Calculations on the reaction AsH2C(CH3)3(g) → AsHC(CH3)3* + H* (dissociative adsorption; AsHC(CH3)3 goes to the Ge rest atom and H to the Ge adatom) at an adatom and the nearest rest atom (bare Ge and bare Ge) on clean Ge(111)-(2×2) with adatoms (1.66 nm² supercell) with r²SCAN+rVV10 yield a bond distance of the new As-Ge bond in the product state of 2.45 Å and a bond distance of the new H-Ge bond in the product state of 1.55 Å.